La8SbP3Te4 (space group R-3m)
functional: r2SCAN meta-GGA
a-axis lattice constant: 8.892 Å
length of lattice vector c: 22.38 Å

WRu3CoSi5 (space group P4mm)
functional: r2SCAN meta-GGA
a-axis lattice constant: 2.911 Å
length of lattice vector c: 14.51 Å
ρ_calc: 9.265 g/cm^3
average nearest-neighbour interatomic distance: 2.501 Å
smallest interatomic separation: 2.420 Å

Pd2Ag7 (space group P-31m), Ag-site Mg (next to 10 Ag and 2 Pd), on 1 of 21 sublattice sites
functional: r2SCAN meta-GGA
a-axis lattice constant: 4.992 Å
length of lattice vector c: 6.939 Å
average distance from the dopant site to its 12 nearest neighbors: 2.866 Å
relative change in mean atomic volume: 0.052 %

SrRh6As4 (space group P-6m2), As-site Ge (9-fold site), on 1 of 12 sublattice sites
functional: r2SCAN meta-GGA
a-axis lattice constant: 7.241 Å
length of lattice vector c: 3.832 Å
average distance from the dopant site to its 9 nearest neighbors: 2.533 Å
relative change in mean atomic volume: -0.126 %

HfW3N2 (space group P4mm)
functional: r2SCAN meta-GGA
a-axis lattice constant: 3.105 Å
length of lattice vector c: 7.825 Å

Ta4N5 (space group I4/m), Ta-site Ca, Ca doping level: 25%
functional: r2SCAN meta-GGA
a-axis lattice constant: 7.322 Å
length of lattice vector c: 4.286 Å
average distance from the dopant site to its 6 nearest neighbors: 2.352 Å
relative change in mean atomic volume: 14.29 %

Cd3HgS2Te2 (space group Amm2), Hg-site Sb, on 1 of 4 sublattice sites
functional: r2SCAN meta-GGA
a-axis lattice constant: 4.408 Å
lattice parameter b: 9.069 Å
length of lattice vector c: 12.19 Å
average distance from the dopant site to its 4 nearest neighbors: 2.836 Å
relative change in mean atomic volume: 0.942 %

Ga2Al3PAs4 (space group R3m), Al-site Be (site 2 of 3), on 1 of 21 sublattice sites
functional: r2SCAN meta-GGA
a-axis lattice constant: 3.972 Å
length of lattice vector c: 48.66 Å
average distance from the dopant site to its 4 nearest neighbors: 2.289 Å
relative change in mean atomic volume: -0.775 %

Sn3PtS4Se4 (space group P3m1)
functional: r2SCAN+rVV10
a-axis lattice constant: 3.710 Å
length of lattice vector c: 23.49 Å

LaPdZn (space group Pnma)
functional: r2SCAN meta-GGA
a-axis lattice constant: 7.192 Å
lattice parameter b: 4.428 Å
length of lattice vector c: 8.116 Å
ρ_calc: 7.986 g/cm^3
average nearest-neighbour interatomic distance: 2.784 Å
mean separation ⟨d⟩ between zinc and its 4 closest neighbors: 2.726 Å

cubic double perovskite strontium aluminum niobate, Al-site Rh, on 1 of 4 sublattice sites
functional: r2SCAN meta-GGA
a-axis lattice constant: 7.827 Å
average distance from the dopant site to its 6 nearest neighbors: 1.986 Å
relative change in mean atomic volume: 1.533 %

GdNiSb (space group F-43m), Ni-site Co, on 1 of 8 sublattice sites
functional: DFT (PBEsol)
a-axis lattice constant: 6.310 Å
average distance from the dopant site to its 8 nearest neighbors: 2.719 Å
relative change in mean atomic volume: 0.010 %

Y3Au4Si4 (space group Immm)
functional: r2SCAN meta-GGA
a-axis lattice constant: 4.130 Å
lattice parameter b: 4.209 Å
length of lattice vector c: 24.88 Å

SrYAl4 (space group F-43m)
functional: r2SCAN meta-GGA
a-axis lattice constant: 8.037 Å

PbO2 (space group Pnnm)
functional: DFT (PBEsol)
a-axis lattice constant: 4.982 Å
lattice parameter b: 5.010 Å
length of lattice vector c: 3.409 Å
ρ_calc: 9.335 g/cm^3
average nearest-neighbour interatomic distance: 2.175 Å
smallest interatomic separation: 2.175 Å
lab value: PbO2 (β, P42/mnm): density 9.63 g/cm³

SrCu2O3 (space group Cmmm), F substituting for O (3-fold site), 5.56% F
functional: r2SCAN meta-GGA
a-axis lattice constant: 3.965 Å
lattice parameter b: 11.48 Å
length of lattice vector c: 3.497 Å
average distance from the dopant site to its 3 nearest neighbors: 2.089 Å
relative change in mean atomic volume: 0.613 %

Mg2Zn3S5 (space group Imm2), S-site Cl (next to 3 Mg and 1 Zn), on 1 of 15 sublattice sites
functional: r2SCAN meta-GGA
a-axis lattice constant: 3.910 Å
lattice parameter b: 19.64 Å
length of lattice vector c: 5.525 Å
average distance from the dopant site to its 4 nearest neighbors: 2.630 Å
relative change in mean atomic volume: 2.119 %

TiFe3C (space group Pm-3m), Nb substituting for Ti, 1 in 8
functional: r2SCAN meta-GGA
a-axis lattice constant: 3.719 Å
average distance from the dopant site to its 12 nearest neighbors: 2.629 Å
relative change in mean atomic volume: 0.394 %

D022 NbAl3 (space group I4/mmm), Zn substituting for Nb, 1 in 9
functional: r2SCAN meta-GGA
a-axis lattice constant: 3.858 Å
length of lattice vector c: 8.501 Å
average distance from the dopant site to its 12 nearest neighbors: 2.831 Å
relative change in mean atomic volume: 0.341 %

Hf5Si4 (space group P4_12_12), Si-site Sb (site 1 of 2), on 1 of 16 sublattice sites
functional: r2SCAN meta-GGA
a-axis lattice constant: 7.069 Å
length of lattice vector c: 12.91 Å
average distance from the dopant site to its 9 nearest neighbors: 2.849 Å
relative change in mean atomic volume: 1.522 %

Ca2Pd3Ag (space group R-3m), Ca-site Y, Y doping level: 25%
functional: r2SCAN meta-GGA
a-axis lattice constant: 5.533 Å
length of lattice vector c: 13.15 Å
average distance from the dopant site to its 16 nearest neighbors: 3.242 Å
relative change in mean atomic volume: -0.373 %

Pt2Cu (space group P3m1), Cu-site Ag (next to 3 Cu and 9 Pt), on 1 of 12 sublattice sites
functional: r2SCAN meta-GGA
a-axis lattice constant: 5.465 Å
length of lattice vector c: 6.659 Å
average distance from the dopant site to its 12 nearest neighbors: 2.785 Å
relative change in mean atomic volume: 0.926 %

Ti2TaCu6 (space group P6/mmm), Cu-site Li, Li doping level: 5.56%
functional: r2SCAN meta-GGA
a-axis lattice constant: 7.328 Å
length of lattice vector c: 2.557 Å
average distance from the dopant site to its 11 nearest neighbors: 2.647 Å
relative change in mean atomic volume: 0.344 %

SrAgCuSi2 (space group I-4m2), Ag-site Zn, on 1 of 5 sublattice sites
functional: r2SCAN meta-GGA
a-axis lattice constant: 4.267 Å
length of lattice vector c: 10.22 Å
average distance from the dopant site to its 4 nearest neighbors: 2.495 Å
relative change in mean atomic volume: -0.757 %